DFT results

| formula | space group | case | functional | remark | ΔEf [eV] |
|---|---|---|---|---|---|
| nickel | Fm-3m | neutral Ni interstitial, supercell size: 27 atoms, reference: pure elements | PBEsol | doubtful: two programs disagree under PBEsol | 5.9 |
| Ca2Rh3CuSb4 | P-4m2 | neutral Sb vacancy defect (site 1 of 3), supercell size: 30 atoms, reference: pure elements | PBEsol | - | 1.9 |
| NpOS | P4/nmm | neutral O vacancy, 24-atom cell, from the pure elements | PBEsol | doubtful | 4.4 |
| Ga2PBi | I-42d | neutral P on the Bi site, supercell size: 32 atoms, reference: pure elements | r²SCAN | - | -0.5 |
| Cu7Zn | Fm-3m | neutral C interstitial, 32-atom cell, Cu-rich | LDA | doubtful: it includes the strain energy of another functional's geometry | 2.6 |
| La2Rh3PtP4 | C222 | neutral La vacancy defect, supercell size: 30 atoms, reference: pure elements | vdW-DF2 | doubtful: it includes the strain energy of another functional's geometry | 3.3 |
| NiAuIn4 | P4/mmm | neutral In vacancy defect, supercell size: 24 atoms, reference: pure elements | PBEsol | doubtful | 1.4 |
| CaZrCu2 | P4/mmm | neutral Ca on the Zr site, supercell size: 32 atoms, reference: pure elements | r²SCAN | - | 0.3 |
| ordered InP0.75As0.125Sb0.125 | Pm | neutral P vacancy defect (site 4 of 6), supercell size: 32 atoms, reference: pure elements | r²SCAN | - | 2.8 |
| ordered ScTe0.5S0.5 | R3m | neutral S vacancy defect, supercell size: 28 atoms, reference: pure elements | LDA | doubtful: it includes the strain energy of another functional's geometry | 5.6 |
| Sr8AuP5 | I-4 | neutral Sr vacancy defect (site 1 of 2), supercell size: 28 atoms, reference: pure elements | r2SCAN+D3(BJ) | - | 4.4 |
| Pt2Pd9Cu | P4/mmm | neutral N interstitial, 48-atom cell, from the pure elements | r²SCAN | - | 1.7 |
| Li2BaMnV2O8 | P-3 | neutral O vacancy defect (5-fold site), supercell size: 42 atoms, reference: pure elements | LDA | doubtful: it includes the strain energy of another functional's geometry | 5.8 |
| Ti6Cr2C3N5 | P1 | neutral Ti vacancy defect (site 1 of 6), supercell size: 32 atoms, reference: pure elements | r2SCAN+rVV10 | doubtful: it includes the strain energy of another functional's geometry | 5.8 |
| Ca2AgIn8 | P4/mmm | neutral In interstitial, supercell size: 44 atoms, reference: pure elements | PET-MAD-S 1.6 (machine-learned potential) | - | -0.4 |
| Sr5Sn3 | Fmmm | neutral interstitial H atom, 32-atom supercell, Sn-rich conditions | LDA | doubtful: it includes the strain energy of another functional's geometry | -1.0 |